Computed values

An O atom (bonded to 2 Ga at 1.81 to 1.85 Å and 2 Zn at 2.18 to 2.27 Å; 3.3 Å from the defect's centre; 3.5 Å into the amorphous InGaZnO4 from the interface) at an O vacancy with added Cl (charge +1; 2.5 Å into the amorphous InGaZnO4 from the interface) in a stack of amorphous SiO2 on amorphous InGaZnO4 was studied in PBEsol ΔSCF on HSE06 geometries (remark: atoms' shifts narrowly missed their lab check; one small model of the interface; includes a wider rearrangement of the stack), where its core-level O 1s binding-energy shift (relative to the mean line inside the amorphous InGaZnO4 without the defect) equals 0.57 eV, its initial-state part of the O 1s shift (relative to the mean line inside the amorphous InGaZnO4 without the defect) equals 0.36 eV and its final-state (screening) part of the O 1s shift (relative to the mean line inside the amorphous InGaZnO4 without the defect) equals 0.21 eV.
Within DD-PBE0 on HSE06 geometries, a defect pair of substitutional W on the Hf site and interstitial O in ordered Hf0.5Zr0.5O2 (Pc) (polar orthorhombic phase, Hf and Zr in alternate (001) planes, charge -1, spin 1/2, about C1 symmetry, nucleus: O with 1 W at 1.85 Å and 2 Zr at 2.30 to 2.38 Å, part of the defect, 1.85 Å from the atom with the most spin) is found to have an isotropic ¹⁷O hyperfine coupling a of 2.73 MHz, an axial ¹⁷O hyperfine coupling b (A∥ = a + 2b) of 1.94 MHz, a quadrupole coupling eQVzz/h of ¹⁷O of 3.53 MHz and a net spin on the atom (in its Voronoi cell) of -0.003 electrons.
Within RPBE on r2SCAN geometries, interstitial P in amorphous Ru50Ta50 (relaxed from the largest voids, mean over sites) (remark: the same calculation in r2SCAN missed its lab check; a learned potential made the glass; single hops understate the barrier to diffusion) is found to have a barrier of the easiest single hop of 1.04 eV.
gaseous Co(NO) (name: nitrosylcobalt) was studied in binary-encounter-Bethe (BEB) theory on Hartree-Fock orbitals with an ωB97M-V threshold (remark: not checked against measurements; its ionization threshold is unsure; Hartree-Fock's electronic state differs from DFT's, so it's rougher; a ground state's spin is unsure; spin-contaminated; lacks the spin-orbit correction), where its total electron-impact ionization cross section at 8 eV equals 0.0379 Å², its total electron-impact ionization cross section at 10 eV equals 0.449 Å², its total electron-impact ionization cross section at 12 eV equals 0.969 Å², its total electron-impact ionization cross section at 15 eV equals 1.75 Å², its total electron-impact ionization cross section at 20 eV equals 2.91 Å² and its total electron-impact ionization cross section at 30 eV equals 4.70 Å².
Ge on Y's site in cubic Y2O3 (Ia-3) (charge 0, spin 1/2, on the Y site with 6 O at a mean 2.28 Å, about C3 symmetry, nucleus: Ge with 3 O at 1.89 Å, part of the defect and with the most spin) was studied in DD-PBE0 on HSE06 geometries (remark: this charge is never the stable one), where its quadrupole coupling eQVzz/h of ⁷³Ge equals 5.64 MHz and its net spin on the atom (in its Voronoi cell) equals 0.476 electrons.
The reaction Hf(en)* + 4 F* → Hf vacancy + HfF4(en)(g) (en = ethylenediamine) at a top Hf atom (originally bonded to 6 F; already out on the surface, 6.3 Å from its lattice site) on fluorinated monoclinic HfO2(-111) surface at a F coverage of 18.3 nm⁻² (in a rebuilt form of the surface, 1.31 nm² cell) was studied in HSE06-D3(BJ)//r2SCAN+rVV10 (remark: not checked against measurements; includes a rearrangement of the surface; the surface has many rebuilt forms, and lower ones may exist; the surface is metastable, as it has a lower form), where its desorption energy of the etch product equals 3.57 eV.
SiGe (F-43m) with Be replacing 1.56% of the Ge atoms (3.7×10²⁰ cm⁻³) (ordered alloy, periodic array of neutral dopants, at the undoped r2SCAN lattice, no spin-orbit coupling) was studied in r2SCAN (remark: the same calculation in HSE06 missed its lab check), where its optical effective mass of the holes equals 0.327 m_e and its unscreened plasma energy equals 1.76 eV.
Ca interstitial at the perfect 60° dislocation in cubic Si (Fd-3m) (Burgers vector 1/2⟨110⟩, line along ⟨110⟩, glide plane (111), core structure: glide set, with a 5/7 ring and its core atoms paired along the line, one defect per 15.4 Å of line) was studied in r2SCAN (remark: this method missed its lab check), where its binding energy to the dislocation (positive if they attract, Fermi level 0.21 eV above the valence band) equals 2.92 eV and its binding energy to the dislocation (positive if they attract, Fermi level 0.34 eV above the valence band) equals 2.92 eV.